DFT results

rhombohedral GaBN2 (No. 160); mBJ; conduction-band effective mass: 0.49 mₑ
trigonal GeSiO4 (No. 150), +2% biaxial strain in the (0001) plane; DFT (PBE); conduction-band effective mass: 0.59 mₑ
monoclinic disodium carbonate (Na2CO3) (No. 12), +1% uniaxial strain along [001]; DFT (PBEsol); conduction-band effective mass: 0.61 mₑ
In4GaP5 (Cm), -1.5% biaxial strain in the (010) plane; DFT-LDA; conduction-band effective mass: 0.07 mₑ